Calculated properties

We ran DFT (PBEsol) on monoclinic ordered Ta₀.₅Nb₀.₅Al₃ in C2/m and found that its a-axis lattice constant is 9.350 Å, its lattice constant b is 3.825 Å, its c-axis lattice parameter is 7.651 Å, its ρ_calc is 5.795 g/cm^3, its average nearest-neighbor distance ⟨d_NN⟩ is 2.703 Å and its β angle of the conventional unit cell is 114.2 °.
We ran RPBE on Li2TaSbO6 in R3 (+2.4% biaxial strain in the (11-20) plane) and found that its calculated direct band gap is 3.240 eV.